At the r2SCAN meta-GGA level, the (110) facet of tetragonal Sc4AgZn (P4/mmm) (4.6 Å film) shows a ⟨d_NN⟩ of 2.767 Å, a separation of the film's two opposite outermost atomic planes of 2.283 Å and a shortest interatomic distance of 2.755 Å.
According to HSE06 hybrid DFT, the (100) facet of tetragonal CsAgCl2 (5.0 Å film) has a ⟨d_NN⟩ of 2.772 Å, a separation of the film's two opposite outermost atomic planes of 2.807 Å and a shortest interatomic distance of 2.525 Å.
At the DFT (PBEsol) level, a (0001) film of ScZr3In3 (about 12 Å thick (on the ordered crystal's own axes), with Ga for the outermost In) shows a ⟨d_NN⟩ of 2.898 Å, a thickness between the outermost atoms of 9.660 Å and a distance from a substituted site to the nearest host atom in the film of 2.833 Å.
According to HSE06 hybrid DFT, the (010) facet of orthorhombic Fr4RbBr5 (Immm) (7.3 Å film) has a ⟨d_NN⟩ of 3.587 Å, a separation of the film's two opposite outermost atomic planes of 4.097 Å and a shortest interatomic distance of 3.437 Å.